Calculated properties

At the HSE06 hybrid DFT level, the (100) surface of MnTe2S6 (C2/m) (ending in S over Te, from the bulk band edges) shows a VBM depth below vacuum of 5.91 eV.

According to r2SCAN meta-GGA, the (110) GaMg$_2$PN$_4$ surface (Pmn2$_1$) (terminated by Ga over N, from the bulk band edges) has a VBM depth below vacuum of 4.47 eV.

At the r2SCAN+rVV10 level, the (10$\bar{1}$0) ordered Ba$_{0.5}$Ca$_{0.5}$As surface (P$\bar{6}$m2) (terminated by Ba over 2 As, from the bulk band edges) shows a VBM depth below vacuum of 1.83 eV.

At the r2SCAN meta-GGA level, the (130) WLiSbO$_6$ surface (Pbcn) (terminated by half a layer of O over half a layer of O and O, from the bulk band edges) shows a VBM depth below vacuum of 8.70 eV.